{"formula": "rhombohedral Al15Ca2Sr2", "sg": "R-3m", "xc": "r2SCAN meta-GGA", "E_surf for the lowest-energy termination of the most easily formed face [J m⁻²]": 0.56}
{"formula": "tetradymite-type Hf2PTe2", "sg": "R-3m", "xc": "r2SCAN+rVV10", "E_surf for the lowest-energy termination of the most easily formed face [J m⁻²]": 0.18, "electron work function for the energetically most favorable surface orientation and termination [eV]": 5.04}
{"formula": "Y10CoAl3", "sg": "P63/mmc", "xc": "r2SCAN+rVV10", "E_surf for the lowest-energy termination of the most easily formed face [J m⁻²]": 1.13}
{"formula": "tetragonal BiGdSr", "sg": "I4/mmm", "xc": "r2SCAN+rVV10", "E_surf for the lowest-energy termination of the most easily formed face [J m⁻²]": 0.48, "electron work function for the energetically most favorable surface orientation and termination [eV]": 2.09}
{"formula": "hexagonal AlGeSr", "sg": "P-6m2", "xc": "r2SCAN+rVV10", "E_surf for the lowest-energy termination of the most easily formed face [J m⁻²]": 0.94, "electron work function for the energetically most favorable surface orientation and termination [eV]": 3.20}
{"formula": "tetragonal Hf3Te2", "sg": "I4/mmm", "xc": "r2SCAN+rVV10", "E_surf for the lowest-energy termination of the most easily formed face [J m⁻²]": 0.23, "electron work function for the energetically most favorable surface orientation and termination [eV]": 4.09}
{"formula": "tetragonal MoSi2Zr2", "sg": "P4/mbm", "xc": "r2SCAN meta-GGA", "E_surf for the lowest-energy termination of the most easily formed face [J m⁻²]": 2.11}
{"formula": "ZrGeTe", "sg": "P4/nmm", "xc": "r2SCAN+rVV10", "E_surf for the lowest-energy termination of the most easily formed face [J m⁻²]": 0.25, "electron work function for the energetically most favorable surface orientation and termination [eV]": 4.82}
{"formula": "hexagonal Bi2RuSc6", "sg": "P-62m", "xc": "r2SCAN meta-GGA", "E_surf for the lowest-energy termination of the most easily formed face [J m⁻²]": 0.81, "electron work function for the energetically most favorable surface orientation and termination [eV]": 3.82}
{"formula": "orthorhombic CdCuIn", "sg": "Fmmm", "xc": "r2SCAN meta-GGA", "E_surf for the lowest-energy termination of the most easily formed face [J m⁻²]": 0.53}
{"formula": "monoclinic Sb4Sr3Zn2", "sg": "C2/m", "xc": "r2SCAN meta-GGA", "E_surf for the lowest-energy termination of the most easily formed face [J m⁻²]": 0.36}
{"formula": "orthorhombic Cu5LiPd2", "sg": "Pbam", "xc": "r2SCAN meta-GGA", "E_surf for the lowest-energy termination of the most easily formed face [J m⁻²]": 1.26}
{"formula": "cubic GaZr3", "sg": "Pm-3m", "xc": "r2SCAN meta-GGA", "E_surf for the lowest-energy termination of the most easily formed face [J m⁻²]": 1.65, "electron work function for the energetically most favorable surface orientation and termination [eV]": 3.68}
{"formula": "Zr5Sb3O", "sg": "P63/mcm", "xc": "r2SCAN meta-GGA", "E_surf for the lowest-energy termination of the most easily formed face [J m⁻²]": 0.46, "electron work function for the energetically most favorable surface orientation and termination [eV]": 3.89}
{"formula": "monoclinic Sc6Se5Te", "sg": "C2/m", "xc": "r2SCAN meta-GGA", "E_surf for the lowest-energy termination of the most easily formed face [J m⁻²]": 0.42, "electron work function for the energetically most favorable surface orientation and termination [eV]": 3.43}
{"formula": "La3Pd4As4", "sg": "Immm", "xc": "r2SCAN meta-GGA", "E_surf for the lowest-energy termination of the most easily formed face [J m⁻²]": 0.74, "electron work function for the energetically most favorable surface orientation and termination [eV]": 4.00}
{"formula": "hexagonal AlIrU", "sg": "P-62m", "xc": "r2SCAN meta-GGA", "E_surf for the lowest-energy termination of the most easily formed face [J m⁻²]": 1.58}
{"formula": "Sc5Ru6Sn", "sg": "Cmmm", "xc": "r2SCAN meta-GGA", "E_surf for the lowest-energy termination of the most easily formed face [J m⁻²]": 1.41}
{"formula": "monoclinic Bi4S7Sb", "sg": "Cm", "xc": "r2SCAN+rVV10", "E_surf for the lowest-energy termination of the most easily formed face [J m⁻²]": 0.39, "electron work function for the energetically most favorable surface orientation and termination [eV]": 4.07}
{"formula": "tetragonal La2Pt3Si4Zn", "sg": "P-4m2", "xc": "r2SCAN meta-GGA", "E_surf for the lowest-energy termination of the most easily formed face [J m⁻²]": 1.28, "electron work function for the energetically most favorable surface orientation and termination [eV]": 3.91}
{"formula": "Sc4SbTe4", "sg": "C2/m", "xc": "r2SCAN+rVV10", "E_surf for the lowest-energy termination of the most easily formed face [J m⁻²]": 0.48, "electron work function for the energetically most favorable surface orientation and termination [eV]": 4.34}
{"formula": "hexagonal HfZr", "sg": "P-6m2", "xc": "r2SCAN meta-GGA", "E_surf for the lowest-energy termination of the most easily formed face [J m⁻²]": 1.74, "electron work function for the energetically most favorable surface orientation and termination [eV]": 3.11}
{"formula": "tetragonal Al4PdTi3", "sg": "P4/mmm", "xc": "r2SCAN meta-GGA", "E_surf for the lowest-energy termination of the most easily formed face [J m⁻²]": 1.69, "electron work function for the energetically most favorable surface orientation and termination [eV]": 4.59}
{"formula": "rock-salt ThC", "sg": "Fm-3m", "xc": "r2SCAN meta-GGA", "E_surf for the lowest-energy termination of the most easily formed face [J m⁻²]": 0.90}